Simulation summary

crystal, case, method, remark, result
amorphous In-Ga-Zn-O (In:Ga:Zn = 1:1:2), O atom (of those within 4 Å) whose 1s level changes most at an O vacancy (charge +2), r2SCAN ΔSCF, not checked against measurements; a learned potential made the glass; some sites aren't minima in HSE06; most sites include a lasting rearrangement of the glass, site-to-site variation (1σ) in the O 1s core-level shift across 19 sites 0.55 eV
amorphous In-Ga-Zn-O (In:Ga:Zn = 1:4:1), hydroxyl's O at interstitial H (charge +1), HSE06 ΔSCF on r2SCAN geometries, a learned potential made the glass; some sites include a lasting rearrangement of the glass, site-to-site variation (1σ) in the O 1s core-level shift across 8 sites 0.42 eV
amorphous In-Ga-Zn-O (In:Ga:Zn = 3:2:1), O atom (of those within 4 Å) whose 1s level changes most at interstitial H (charge -1), HSE06 ΔSCF on r2SCAN geometries, not checked against measurements; a learned potential made the glass; some sites aren't minima in HSE06; some sites include a lasting rearrangement of the glass; most sites probably have a lower form, site-to-site variation (1σ) in the O 1s core-level shift across 7 sites 0.53 eV
reduced-density amorphous InGaZnO4 (ρ = 5.53 g cm⁻³), hydroxyl's O at interstitial H (charge -1; with two electrons trapped on metals), LAK ΔSCF on r2SCAN geometries, a learned potential made the glass; some sites may ionize in a larger cell; some sites aren't minima in HSE06; most sites include a lasting rearrangement of the glass; most sites are probably less stable than at charge +1, site-to-site variation (1σ) in the O 1s core-level shift across 32 sites 0.64 eV
amorphous gallium zinc oxide with an atomic Ga:Zn ratio of 1:2, O atom (of those within 4 Å) whose 1s level changes most at an O vacancy (charge +2), LAK ΔSCF on r2SCAN geometries, not checked against measurements; a learned potential made the glass; most sites include a lasting rearrangement of the glass, site-to-site variation (1σ) in the O 1s core-level shift across 7 sites 0.43 eV
amorphous In-Ga-Zn-O (In:Ga:Zn = 1:3:2), hydroxyl's O at interstitial H (charge +1), LAK ΔSCF on r2SCAN geometries, a learned potential made the glass, site-to-site variation (1σ) in the O 1s core-level shift across 21 sites 0.38 eV
a-In2O3, hydroxyl's O at interstitial H (charge -1; with two electrons trapped on metals), HSE06 ΔSCF on r2SCAN geometries, a learned potential made the glass; most sites may ionize in a larger cell; some sites aren't minima in HSE06; most sites include a lasting rearrangement of the glass; most sites are probably less stable than at charge +1, site-to-site variation (1σ) in the O 1s core-level shift across 16 sites 0.26 eV
amorphous In-Ga-Zn-O (In:Ga:Zn = 2:1:1), O atom (of those within 4 Å) whose 1s level changes most at an O vacancy holding one H (charge +1), HSE06 ΔSCF on r2SCAN geometries, not checked against measurements; a learned potential made the glass; some sites include a lasting rearrangement of the glass, site-to-site variation (1σ) in the O 1s core-level shift across 20 sites 0.38 eV